Calculated properties

reaction CHCCH* → CHC* + CH* on Ni/Si-terminated NiSi(111) precovered with 13.0 O per nm², 1.16 nm² cell; r²SCAN+rVV10//rev-vdW-DF2 (remark: the same calculation in rev-vdW-DF2 missed its lab check on clean surfaces' barriers; the surface itself rearranges; the layer rearranges into a lower form than its reference; the layer has a lower arrangement that the search missed; the barrier may be too high, as the path starts above the reactants' lowest state; counts from the reactant's rearranged layer; the top may be too high, as its layer is in a higher form than the reactant's; may include a further rebuilding of the surface); activation barrier from the adsorbed reactant: 2.47 eV
initially clean α-Al₂O₃(0001) after substitution of O by 2 F (10.2 nm⁻²), recoil ejection of AlF from the surface, kick along the outward normal to the group AlF as a whole with ligands that it shared with its neighbours, which has 1 Al-O, 3 Al-F and 1 F-Al bonds to the surface and whose Al lies 2.74 Å below the highest atom, 1.37 nm² cell at 0 K, one trajectory after a recoil of 19.17 eV, the departing fragment being the kicked atoms with any ligands that hung on them, less any that have broken away; r²SCAN molecular dynamics; kinetic energy of the departing fragment along the normal (at 72.32 fs): 0.83 eV; kinetic energy of the departing fragment along the normal (at 113.93 fs): 0.81 eV; kinetic energy of the departing fragment along the normal (at 163.69 fs): 0.22 eV; kinetic energy of the departing fragment along the normal (at 218.76 fs): 0.08 eV; kinetic energy of the departing fragment along the normal (at 293.63 fs): 0.12 eV
Zn-Ge codoped zincblende GaN with 4.17% and 4.17% of the cations replaced, respectively, stress-free, one quasi-random Ga44Zn2Ge2N48 cell; r²SCAN+rVV10 (remark: not checked against measurements); energy relative to the wurtzite phase: 19.2 meV per formula unit
4H-SiC(112̄0) with an overlayer of SiO₂, C atom (bonded to 3 Si at 1.77 to 1.78 Å; 2.1 Å from the defect's centre; 5.5 Å into the 4H-SiC from the interface) at a Si vacancy (charge -3; spin moment 1 μB; 3.8 Å into the 4H-SiC from the interface) in a stack; r²SCAN ΔSCF on HSE06 geometries (remark: atoms' shifts narrowly missed their lab check; one small model of the interface; the mean of any spin-split line); core-level C 1s binding-energy shift (relative to the mean line inside the 4H-SiC without the defect): -3.09 eV
cleavage of the Si–N bond of the silicon nitride cluster model SiF₃-N(SiH₃)₂ by H₃PO₄ in aqueous solution, 2 further explicit waters, etchant at 1 mol/L, associative path; PBE0-D3(BJ)/SMD//B3LYP-D4 (remark: this method missed its lab check; ωB97M-V's Si-N barriers are far below those from measured etch rates); Gibbs energy barrier at 25 °C (largest rise from the reactants or any minimum reached first): 42.9 kJ/mol; log10 of the Eyring rate per bond in s⁻¹ (25 °C, 1 mol/L of etchant): 5.3
(110) superlattice composed of the perovskites BaTiO₃ and BaSnO₃, 3 and 1 cation planes in turn, stress-free, space group Pmm2, pseudocubic axes a ≤ b; PBEsol on r²SCAN+rVV10 geometries (remark: this method missed its lab check); optical permittivity along a: 5.75; optical permittivity along b: 5.75; optical permittivity along c: 5.26
gaseous WEtF5, name: ethylpentafluorotungsten; G0W0@ωB97X-D3(BJ)//ωB97X-D3(BJ) (remark: not checked against measurements); binding energy of occupied level 13 (counted from the highest, with levels of like energy grouped): 18.1 eV; binding energy of occupied level 14 (counted from the highest, with levels of like energy grouped): 18.6 eV; binding energy of occupied level 15 (counted from the highest, with levels of like energy grouped): 21.1 eV; binding energy of occupied level 16 (counted from the highest, with levels of like energy grouped): 24.9 eV; binding energy of occupied level 17 (counted from the highest, with levels of like energy grouped): 36.5 eV; binding energy of occupied level 18 (counted from the highest, with levels of like energy grouped): 37.4 eV
Cr monomer on Fe(100); RPBE (remark: the same calculation in r2SCAN+rVV10 missed its lab check on barriers; functionals disagree on its spin); hopping diffusion barrier in the easiest direction: 0.325 eV; barrier for exchange with a surface atom: 0.573 eV
BaTiO₃ (perovskite, 8 f.u. cell, 1 Sc in place of Ti, 1 F in place of O), lowest arrangement found, stress-free, space group Cm, pseudocubic axes a ≤ b ≤ c; PBEsol on r²SCAN+rVV10 geometries (remark: this method missed its lab check); optical permittivity along a: 5.71; optical permittivity along b: 5.71; optical permittivity along c: 5.33
the gas-phase protolysis Ir(acac)(cod) + HN(CH3)2 → Ir(N(CH3)2)(cod) + Hacac, Hacac: acetylacetone (enol), acac: acetylacetonate, cod: 1,5-cyclooctadiene; collision-limit rate theory on ωB97M-V//ωB97X-D3(BJ) (remark: this method missed its lab check on rates; no saddle was found, and the real rate may be far lower); log10 of an upper bound on the rate constant in cm³ molecule⁻¹ s⁻¹ (100 °C, high-pressure limit): -31.6; log10 of an upper bound on the rate constant in cm³ molecule⁻¹ s⁻¹ (200 °C, high-pressure limit): -26.6; log10 of an upper bound on the rate constant in cm³ molecule⁻¹ s⁻¹ (300 °C, high-pressure limit): -23.3; log10 of an upper bound on the rate constant in cm³ molecule⁻¹ s⁻¹ (400 °C, high-pressure limit): -21.0
the reaction SiH2Br2* → SiH2Br* + Br* on Mo(111); harmonic transition-state theory on r²SCAN+rVV10//rev-vdW-DF2 (remark: the same calculation in rev-vdW-DF2 missed its lab check on barriers; it probably has a faster way to split; the saddle is mainly another motion than the bond's breaking; further bonds break past the saddle); log10 of the forward rate constant in s⁻¹ (200 °C): 12.5; log10 of the forward rate constant in s⁻¹ (300 °C): 12.6; log10 of the forward rate constant in s⁻¹ (400 °C): 12.6; log10 of the backward rate constant in s⁻¹ (300 °C, per site at unit coverages): -15.6; log10 of the reaction probability per collision from the gas (300 °C): 0.0
cleavage of the Si–Cl bond in the Si(SiH₃)₃–Cl cluster model of halogen-etched silicon by HF₂⁻ in aqueous solution, 4 further explicit waters, etchant at 1 mol/L, associative path; ωB97M-V/SMD//B3LYP-D4 (remark: this method missed its lab check); electronic energy of the reactant complex relative to the separated reactants: -39.9 kJ/mol; electronic energy of the intermediate relative to the separated reactants (adduct): -73.7 kJ/mol; electronic energy of the product complex relative to the separated reactants: -84.4 kJ/mol
wurtzite aluminum nitride, Ga–vacancy defect pair (Ga_{Al}–v_{Al}), charge -2, spin 1/2, about Cs symmetry, nucleus: Ga with 4 N at 1.91 to 1.95 Å, part of the defect, 1.92 Å from the atom with the most spin; HSE06 (remark: the isotropic part lacks core polarization); principal ⁶⁹Ga hyperfine value (smallest in size): -85.6 MHz; principal ⁶⁹Ga hyperfine value (middle in size): -93.8 MHz; principal ⁶⁹Ga hyperfine value (largest in size): -96.9 MHz
monoclinic hafnia, Sn–H defect pair (Sn_{Hf}–Hᵢ), net spin 1 μB at charge 0 and 0 μB at charge -1, in a metastable form at charge 0; HSE06 (remark: one charge is never the lowest (negative U); it has rearranged away from the named sites); transition level above valence band (0/-1): 2.62 eV; transition level below conduction band (0/-1): 3.10 eV
polar Pca2₁ HfO₂ containing Er on 6.25% of cation sites together with compensating O-site vacancies on 1.56% of O sites, clamped to the polar phase's (001) plane at +2% biaxial strain, in its own lowest orientation, one quasi-random Hf30Er2O63 cell; PBEsol (remark: not checked against measurements); energy relative to the polar Pca21 film: -14.4 meV per formula unit
Te solute atom at the Σ3 (111) symmetric tilt grain boundary about [11̄0] in fcc Cu, substituting for Cu 2.1 Å from the boundary plane, one solute atom per 0.66 nm²; r²SCAN (remark: this method missed its lab check); segregation energy from a substitutional site in bulk Cu (negative if bound): 0.02 eV
Ge-H bond breaking of GeH₂(SiH₃)-H, modeling SiGe, by HF together with H₃O⁺ in aqueous medium, 3 further explicit waters, etchant at 1 mol/L, its parts already together, direct path with no adduct; ωB97M-V/SMD//B3LYP-D4 (remark: this method missed its lab check; ωB97M-V's barriers for Ge and SiGe are far above those from measured etch rates); Gibbs energy barrier at 25 °C (largest rise from the reactants or any minimum reached first): 135.1 kJ/mol; log10 of the Eyring rate per bond in s⁻¹ (25 °C, 1 mol/L of preassociated etchant): -10.9
amorphous multicomponent oxide with In, Ga and Zn cations in a mole ratio of 1:3:2, Zn atom (bonded to 4 O and 1 H; to 4 O without the defect; 1.81 Å from the defect) at interstitial H (charge -1; as H on metal; nearest metals Ga at 1.8 Å, Zn at 1.8 Å, Zn at 2.8 Å, In at 2.9 Å and Ga at 3.1 Å); HSE06 on r²SCAN geometries (remark: such values missed their lab check; a learned potential made the glass; usually not the lowest form at this charge); quadrupole coupling C_Q of ⁶⁷Zn: -9.4 MHz
the reaction Ir(Me-amd)(CO)2* → Ir(CO)2* + Me-amd* on Ir(111) precovered with 1.9 Me-amd per nm², 1.61 nm² cell, Me-amd: N,N'-dimethylacetamidinate; r²SCAN+rVV10//rev-vdW-DF2 (remark: the same calculation in rev-vdW-DF2 missed its lab check on clean surfaces' barriers; DFT didn't follow the whole path); activation barrier from the adsorbed reactant: 0.32 eV; energy of the transition state relative to the gas-phase reactant: -3.44 eV; energy of the transition state less that on the clean surface, both relative to the gas: 0.27 eV
non-crystalline In-Ga oxide of metal composition In:Ga = 1:2, O atom (neighbours Ga at 1.88 Å (which has 5 O), Ga at 1.92 Å (5 O), In at 2.06 Å (5 O)), defect-free, quenched sample 8, 1 eV broadening, energy scale calibrated to ZnO's measured peak; LAK with a full core hole on r²SCAN geometries (remark: such values missed their lab check; a learned potential made the glass); onset of the O K-edge absorption (where the cross-section reaches 0.25 Mb): 532.32 eV; centroid of the O K-edge absorption (over 528 to 548 eV): 539.08 eV; peak energy of the O K-edge absorption (1st of 3 peaks): 534.5 eV; peak energy of the O K-edge absorption (2nd of 3 peaks): 537.0 eV; peak energy of the O K-edge absorption (3rd of 3 peaks): 540.5 eV
the reaction CoCp(CO)2(g) + 1/2 CH3CH2OH(g) → Co(s) + CpH(g) + 1/2 CH3CHO(g) + 2 CO(g); ωB97M(2) with measured sublimation enthalpies (remark: the same calculation in ωB97M-V missed its lab check); reaction enthalpy at 298 K: 3.34 eV
Au_6/TiO₂(110) (rutile, clean surface), lowest form found, unreacted with the surface; rev-vdW-DF2 (remark: the same calculation in r2SCAN+rVV10 missed its lab check; depends on the slab's thickness); binding energy per atom against isolated adatoms (positive if bound): 1.51 eV; energy to detach one atom as an isolated adatom: 1.68 eV; energy per atom relative to the bulk metal: 1.10 eV; binding energy per atom against free atoms (positive if bound): 2.27 eV; energy to split into adsorbed clusters of 4 and 2 atoms: 0.80 eV; energy to split into adsorbed clusters of 3 and 3 atoms: 1.40 eV
the aqueous conversion of [Ti(C4H4O6)(H2O)4]⁺ (octahedral, doublet, ligand bound by 1 alcohol O and 1 carboxyl O, protonated at alcohol O and carboxyl O) to [Ti(C4H5O6)(OH)(H2O)4]⁺ (octahedral, doublet, ligand bound by 1 carboxyl O, protonated at alcohol O ×2 and carboxyl O), balanced by liquid water; ligand, in any protonation state: L-tartrate; ωB97M-V/SMD//B3LYP-D4 with no outer waters (remark: not checked against measurements); standard Gibbs energy change at 25 °C: 23.4 kJ/mol
Ta2AlC in P63/mmc, V on Al's site; PBEsol on r²SCAN geometries; magnetic moment of V: 0 μB
Ru_i in amorphous Sc₂O₃, charge +4, Fermi level at mid-gap, mean over cells' lowest sites; PBEsol on r²SCAN geometries (remark: not checked against measurements; a learned potential made the glass); solution energy (against bulk Ru): 3.83 eV; solution energy (against a free Ru atom): -3.94 eV
non-crystalline In-Ga oxide of metal composition In:Ga = 2:1, O atom (bonded to 3 In and 1 Ga; 2.91 Å from the defect) at an O vacancy holding one H (charge -1; as H on metal; the missing O was bonded to 2 In and 1 Ga; nearest metals Ga at 1.5 Å, In at 2.0 Å, In at 2.6 Å, In at 3.2 Å and Ga at 3.2 Å); r²SCAN (remark: such values missed their lab check; a learned potential made the glass; it may ionize in a larger cell; metals trap two of the electrons, and in HSE06 such forms are almost never as stable as charge +1); quadrupole coupling C_Q of ¹⁷O: 2.29 MHz; field-gradient asymmetry η: 0.43
c-boron phosphide, F replacing P, charge -1, 1 unpaired electron, F relaxed off the site, no free-carrier scattering, 1e20 defects/cm³; HSE06 (partly with r²SCAN force constants) + T-matrix and Boltzmann transport (remark: the same calculation in r2SCAN missed its lab check on dopants that give free carriers; leaves out scattering by the defect's spin or reorientation; from a small supercell, whose images affect the defect strongly); mean phonon-defect scattering rate from the mass change alone (1.5 THz): 0.0049 ns⁻¹; mean phonon-defect scattering rate from the mass change alone (2 THz): 0.016 ns⁻¹; mean phonon-defect scattering rate from the mass change alone (3 THz): 0.082 ns⁻¹; mean phonon-defect scattering rate from the mass change alone (4 THz): 0.27 ns⁻¹; mean phonon-defect scattering rate from the mass change alone (6 THz): 1.7 ns⁻¹; mean phonon-defect scattering rate from the mass change alone (8 THz): 8.7 ns⁻¹
V_O near the a-La₂O₃/a-HfO₂ interface, 0.4 Å into the amorphous La2O3 from interface 2, at a site bonded to 1 Hf + 3 La; TASK (remark: one site in one model; the defect moves or rebonds away from this site; a lower structure may be missing; the same calculation in HSE06 missed its lab check); transition level above valence band of amorphous La2O3 (+2/+1): 2.87 eV
AlOs in Pm3̄m, P at a vacancy trap on the Os sublattice; r²SCAN+rVV10 on rescaled r²SCAN geometries (remark: not checked against measurements); log10 of the vacancies per host atom needed to trap half of the P (100 °C): -69.4; log10 of the vacancies per host atom needed to trap half of the P (400 °C): -39.1; log10 of the vacancies per host atom needed to trap half of the P (800 °C): -25.1
amorphous In-Ga-Zn oxide (In:Ga:Zn = 3:2:1), O atom (bonded to 3 In and 1 Ga at 2.06 to 2.26 Å), defect-free, quenched sample 4; HSE06 on r²SCAN geometries (remark: such values missed their lab check; a learned potential made the glass); quadrupole coupling C_Q of ¹⁷O: -2.73 MHz
amorphous In-Ga oxide (In:Ga = 3:1), In atom (bonded to 5 O; to 6 O without the defect; 3.77 Å from the defect) at an O vacancy holding one H (charge +1; as H on metal; the missing O was bonded to 4 In; nearest metals In at 1.9 Å, In at 2.3 Å, In at 2.6 Å, In at 2.8 Å and In at 3.3 Å); r²SCAN (remark: such values missed their lab check, which had only other elements; a learned potential made the glass); quadrupole coupling C_Q of ¹¹⁵In: -182 MHz; field-gradient asymmetry η: 0.49
Zr(CH₃)Br₃* + H* → ZrBr₃* + CH₄* step on Al-terminated ZrAl₃(110) with the D0₂₃ structure; harmonic transition-state theory on r²SCAN+rVV10//rev-vdW-DF2 (remark: the same calculation in rev-vdW-DF2 missed its lab check on barriers); log10 of the forward rate constant in s⁻¹ (200 °C, per site at unit coverages): 2.0; log10 of the forward rate constant in s⁻¹ (300 °C, per site at unit coverages): 4.0; log10 of the forward rate constant in s⁻¹ (400 °C, per site at unit coverages): 5.4; log10 of the backward rate constant in s⁻¹ (300 °C, per site at unit coverages): 5.4